SevenNet-0 (machine-learned potential) predicts that Ni₈PtCo₄ (space group C2/m) (remark: without LO-TO splitting) has an ω_max(Γ) of 271 cm-1.

PET-OMat-S (machine-learned potential) predicts that La₅As₄Bi (space group I4/mmm) (remark: without LO-TO splitting) has an ω_max(Γ) of 166 cm-1.

PET-OMAD-S+D3(BJ) (machine-learned potential) predicts that Hf3PtSe8 (space group C2/m) (remark: without LO-TO splitting) has an ω_max(Γ) of 238 cm-1.

SevenNet-0 (machine-learned potential) predicts that BiSc₂La₂Sb (space group I4mm) (remark: without LO-TO splitting) has an ω_max(Γ) of 144 cm-1.

PET-MAD-S 1.6 (machine-learned potential) predicts that AuRh₂Y₄ (space group R3̄m) (remark: without LO-TO splitting) has an ω_max(Γ) of 175 cm-1.

SevenNet-l3i5+D3(BJ) (machine-learned potential) predicts that BiScCa₂O₆ (space group P2₁/c) (remark: without LO-TO splitting) has an ω_max(Γ) of 668 cm-1.

MACE-MPA-0 (machine-learned potential) predicts that Co₂Mo (space group P6₃/mmc) (remark: without LO-TO splitting) has an ω_max(Γ) of 306 cm-1.

rVV10 predicts that ordered MgSe₀.₈Te₀.₂ (space group I4̄m2) (remark: without LO-TO splitting) has an ω_max(Γ) of 311 cm-1.